First-principles data

Formula  Symmetry  System  Functional  Result
MnTiSe3  P2_1/m  -  r²SCAN+rVV10  exfoliation energy 20.9 meV/Å²; E_exf per atom 49 meV atom⁻¹; monolayer E_vac − E_VBM 5.69 eV; electron affinity of the monolayer 5.18 eV
Na2Cu2ZrS4  C2/m  Al_Zr center, under the most favorable growth conditions for the defect  r²SCAN with HSE06 band edges  formation energy E_f of the defect with charge 0 for a Fermi level at the top of the valence band 1.30 eV; formation energy E_f of the defect with charge -1 for a Fermi level at the top of the valence band 1.36 eV